Calculations on the Ga_Si defect near the interface of SiO₂ with the polar faces of Al₀.₂₅Ga₀.₇₅N (2.0 Å into amorphous SiO₂ from interface 2 (N face, (0001̄), of Al₀.₂₅Ga₀.₇₅N), site bonded to 1 N + 3 O) with r2SCAN (remark: one site in one model; one charge is only metastable; not converged with the cell's size; a broken-symmetry spin state; the same calculation in HSE06 missed its lab check) yield an Et − Ev (+1/0), Al₀.₂₅Ga₀.₇₅N of -0.24 eV.
Calculations on an N dangling bond + F, backed by two Si, near the interface of Si₃N₄ on polar Al₀.₂₅Ga₀.₇₅N faces (1.8 Å from the N-face Al₀.₂₅Ga₀.₇₅N (0001̄) interface (interface 2) into the amorphous Si₃N₄) with HISS (remark: one site in one model; a metastable level in HSE06; a lower structure may be missing; a nearby site is lower; a lower state of another sort isn't counted; the same calculation in HSE06 missed its lab check) yield an Et − Ev (0/-1), Al₀.₂₅Ga₀.₇₅N of 4.43 eV.
With HISS, we obtain for nitrogen vacancy near the interface of (0001)-oriented Al₀.₂₅Ga₀.₇₅N with Al₂O₃ (interface 1 (Al₂O₃ on Ga-polar Al₀.₂₅Ga₀.₇₅N(0001)), 1.5 Å into the Al₀.₂₅Ga₀.₇₅N) (remark: one site in one model; one charge is only metastable; the same calculation in HSE06 missed its lab check) an Et − Ev (-1/-2), Al₀.₂₅Ga₀.₇₅N of 4.89 eV and an Et − Ev (-2/-3), Al₀.₂₅Ga₀.₇₅N of 4.89 eV.